crystal & symmetry & case & theory & remark & work function φ [eV] \\
\hline
TiRuPtAl & P4mm & (110) surface, 11.1 Å film & PBEsol & - & 4.60 \\
GaNi$_{2}$Si & P4/mmm, #123 & (110) surface plane, 3.9 Å thick layer & MS-PBEl & - & 4.81 \\
BaCu$_{2}$Si & Pmmn, #59 & (100) surface plane, 12.5 Å thick layer & vdW-DF3-opt2 & - & 3.25 \\
AgCu$_{3}$ & - & (110) thin film, thickness ≈ 8 Å, indexed as {100} in the underlying cubic cell & HSE03 & doubtful & 4.22 \\
Ti2C & P-3m1 & (10-10) surface, 10.5 Å film & PBEsol & - & 2.75 \\
Ca6Pd2Ge & P-62m & (10-10) surface, 6.7 Å film & PBEsol & - & 2.59 \\
GaInSSe$_{2}$ & R3m, #160 & nanosheet, 2 ML & vdW-DF2 & doubtful & 5.16 \\
AlMoSb & - & (100) thin film, thickness t ≈ 9 Å & LDA & - & 4.32 \\
Si$_{4}$TiW & C2/m, #12 & (001) surface plane, 14.1 Å thick layer & r2SCAN & - & 4.67 \\
Cu$_{4}$Pt$_{3}$ & C2/m, #12 & (100) surface plane, 10.4 Å thick layer & HSE12s & - & 4.60 \\
CuGaIrPd & F$\bar{4}$3m, #216 & (110) surface plane, 6.3 Å thick layer & r2SCAN & - & 5.01 \\
Pd$_{5}$Sn & Cmme, #67 & (110) surface plane, 4.5 Å thick layer & BEEF-vdW & - & 5.19 \\
Ni$_{2}$RhSc$_{3}$Sn$_{3}$ & P$\bar{6}$2m, #189 & (10$\bar{1}$0) surface plane, 6.3 Å thick layer & BEEF-vdW & - & 3.91 \\
IrPdSi$_{2}$ & P2$_{1}$/m, #11 & (010) surface plane, 7.0 Å thick layer & HSE06 & - & 4.78 \\
Mo8Ru & I4/mmm & (110) surface, 6.6 Å film & WC & - & 4.57 \\
Ba$_{2}$IrO$_{4}$ & I4/mmm, #139 & (100) surface plane, 6.0 Å thick layer & LDA & - & 3.05 \\